DFT results

compound	space group	theory	result
Y4HfN5	R-3m	DFT-r2SCAN	B_0 190 GPa
Ag2CdO4Si	Pc, monoclinic	DFT-r2SCAN	formation energy per atom -1.49 eV/atom
CoIr3W4	Pmm2, orthorhombic	DFT-r2SCAN	maximum atomic magnetic moment μ_max 1.08 μB; magnetic polarization J 0.00 T; magnitude of the spin polarisation of the Fermi-level density of states 0.00 %; min(E_non-FM) − E_FM -14 meV per magnetic atom
Ge4MgNi7O16	R-3m, rhombohedral	DFT-HSE06	formation energy per atom -1.74 eV/atom